DFT results

Compound  Symmetry  System  expt.  Functional  Remark  Result
omega-titanium(10-10) surface  -  t_film = 14.5 Å  Ti (phase not stated): mean surface energy 1.69 J/m² (at melting point)  PBEsol  doubtful: it includes the strain energy of another functional's geometry  surface energy 2.56 J/m²
TaRu(11-20) surface  R-3m  t_film = 8.7 Å  -  PBEsol  -  calculated band gap 0.00 eV
ordered Ba0.5Ca0.5F2(11-20) surface  R-3m  t_film = 8.3 Å  -  PBEsol  -  ionization energy 6.47 eV
CoCu2  P-3m1  -  -  EAM (force field)  without LO-TO splitting  highest zone-center phonon 255 cm⁻¹